First-principles data

clean Ru(0001) surface, (diisopropylamino)silane adsorbed on a full inhibitor layer of aniline (bound by aniline → C6H6N* + ½ H2; 1.9 per nm²), less one molecule per cell,, surface cell area 1.57 nm²
functional: r2SCAN+rVV10
minimum Si(molecule)–Ru(surface) distance: 2.30 Å
vertical distance of the precursor's Si above the undisturbed layer's highest heavy atom: -0.4 Å
total Bader charge of the adsorbed molecule: 0.27 e